DFT results

Crystal  Case  Functional  Remark  Transition level above valence band of amorphous InGaZnO4 (0/-1) [eV]
an O vacancy with added F near the interface of amorphous SiO2 on amorphous InGaZnO4 (model 2)  0.4 Å into the amorphous SiO2 from interface 1  DFT (r2SCAN)  one site in one model; one charge is only metastable; the same calculation in HSE06 missed its lab check  1.71